Computed values

Mn-Co-Ni compound MnCo<sub>4</sub>Ni<sub>3</sub> (P-4m2), -1% uniaxial strain along [001] by GGA-PBE -> mean transverse normal strain 0.411 %